We ran B3LYP-D4/C-PCM on the second transition state in the aqueous cleavage of the Si-O bond of Si(CH2SiH3)(OH)2-OSiH3 (a cluster model of a low-k film or a silane's monolayer) by acid hydrolysis with H3O⁺ (3 further explicit waters, etchant at 1 mol/L, associative path; at this point: Si-O breaks and H transfer) and found that its Si–O_LG distance (LG: leaving group) is 2.058 angstrom and its unsigned wavenumber of the imaginary mode is 447 1/cm.

When the third transition state in the aqueous cleavage of the Si-O bond of Si(OSiH3)2(NH2)-OSiH3 (a cluster model of silicon oxynitride) by HF with H3O⁺ (3 further explicit waters, etchant at 1 mol/L, its parts already together, associative path; at this point: H transfer) is calculated with B3LYP-D4/C-PCM, the Si–O_LG distance (LG: leaving group) is 1.806 angstrom and the unsigned wavenumber of the imaginary mode is 344 1/cm.

When the gas-phase reaction Si(CH3)3(OCH3) + Si(OH)(OSiH3)3 → Si(CH3)3(OSi(OSiH3)3) + CH3OH (second reactant: a molecular model of a lone silanol; surface modeled: silica) is calculated with ωB97X-D3(BJ), the d(Si–O) of the new bond in the first product is 1.66 angstrom, the BO_Mayer(Si–O) of the new bond in product 1 is 1.03, the q_Hirshfeld(Si) at the reaction site in the first product is 0.46 e, the length of the newly formed H–O bond in the second product is 0.96 angstrom and the second-product Mayer bond order for the newly created H–O bond is 0.98.

When the second transition state in the aqueous cleavage of the Si-O bond of Si(OH)2-O in the ring Si(OH)2O(Si(OH)2O) (a cluster model of strained SiO2) by F⁻ (3 further explicit waters, etchant at 1 mol/L, associative path; at this point: Si-O breaks) is calculated with B3LYP-D4/C-PCM, the Si–O_LG distance (LG: leaving group) is 2.208 angstrom and the unsigned wavenumber of the imaginary mode is 166 1/cm.

We ran B3LYP-D4/C-PCM on the first transition state in the aqueous cleavage of the Si-O bond of Si(OSi(OH)3)2F-OSi(OH)3 (a cluster model of SiO2) by HF (3 further explicit waters, etchant at 1 mol/L, associative path; at this point: Si-F forms and H transfer) and found that its Si–O_LG distance (LG: leaving group) is 1.629 angstrom, its unsigned wavenumber of the imaginary mode is 236 1/cm, its forming Si–F bond distance is 2.195 angstrom and its angle between the incoming and leaving groups at the reaction center is 81 deg.

When the third intermediate in the aqueous cleavage of the Si-O bond of SiF3-OSiH3 (a cluster model of SiO2) by H2F3⁻ (3 further explicit waters, etchant at 1 mol/L, associative path; at this point: adduct) is calculated with B3LYP-D4/C-PCM, the Si–O_LG distance (LG: leaving group) is 1.874 angstrom.

When the fourth transition state in the aqueous cleavage of the Si-O bond of Si(OSi(OH)3)2F-OSi(OH)3 (a cluster model of SiO2) by water (3 further explicit waters, in pure water, associative path; at this point: Si-O breaks) is calculated with B3LYP-D4/C-PCM, the Si–O_LG distance (LG: leaving group) is 2.203 angstrom and the unsigned wavenumber of the imaginary mode is 84 1/cm.

When the intermediate in the aqueous cleavage of the Si-O bond of Si(CH3)2(OSi(CH3)3)-OSi(CH3)3 by OH⁻ (3 further explicit waters, etchant at 1 mol/L, associative path; at this point: adduct) is calculated with B3LYP-D4/C-PCM, the Si–O_LG distance (LG: leaving group) is 1.818 angstrom.

We ran B3LYP-D4/C-PCM on the 1st TS of Si-O scission in SiO2 wet etching (etchant HCl, water solvent, cluster model Si(OH)F2-OSiH3) (3 further explicit waters, etchant at 1 mol/L, its parts already together, associative path; at this point: Si-Cl forms) and found that its Si–O_LG distance (LG: leaving group) is 1.631 angstrom, its unsigned wavenumber of the imaginary mode is 65 1/cm, its forming Si–Cl bond distance is 2.591 angstrom and its angle between the incoming and leaving groups at the reaction center is 87 deg.

When aqueous Si(OH)3-OHf(OH)3 (before any attack on the bond shown by the dash) is calculated with B3LYP-D4/C-PCM, the Si–O_LG distance (LG: leaving group) is 1.604 angstrom.

We ran B3LYP-D4/C-PCM on the second transition state in the aqueous cleavage of the Si-O bond of SiF2-O in the ring SiF2O(SiH2O) (a cluster model of strained SiO2) by OH⁻ (3 further explicit waters, etchant at 1 mol/L, associative path; at this point: Si-O breaks) and found that its Si–O_LG distance (LG: leaving group) is 2.197 angstrom and its unsigned wavenumber of the imaginary mode is 182 1/cm.

When the transition state of the gas-phase ligand exchange Ru(acac)2(CO)2 + SiH2Cl2 → Ru(acac)Cl(CO)2 + SiH2ClOC(CH3)(CHC(CH3)(O)) (singlet path; acac: acetylacetonate) is calculated with ωB97X-V, the forming Si–O bond length is 1.73 angstrom and the Mayer bond order of the forming Si-O bond is 0.80.